crystal; space group; case; functional; remark; density of states within about 0.2 eV of the Fermi energy [states/eV per atom]
Ca-Pd-Al compound Ca2PdAl3; #194; (10-10) surface, 14.5-Å-thick slab; HSE; doubtful; 0.293